First-principles data

sodium lithium vanadium fluoride Na2LiVF6 (P2_1/c, monoclinic) / r²SCAN+U / formation energy -3.16 eV atom⁻¹
VPd7 intermetallic (I4/mmm, tetragonal) / r²SCAN / orbital-resolved DOS at E_F for V 3d (eV⁻¹ per V atom) 1.74 / orbital-resolved DOS at E_F for Pd 4d (eV⁻¹ per Pd atom) 0.92
potassium lanthanum tantalum oxide KLa2TaO6 (C2/m, monoclinic) / r²SCAN+SOC / r2SCAN+SOC band gap 4.28 eV
sodium tin telluride Na4SnTe4 (P2_12_12_1, orthorhombic) / r²SCAN+rVV10 / average atomic basin volume of sodium from Bader analysis 10.8 Å^3 / average atomic basin volume of tin from Bader analysis 24.5 Å^3 / average atomic basin volume of tellurium from Bader analysis 54.1 Å^3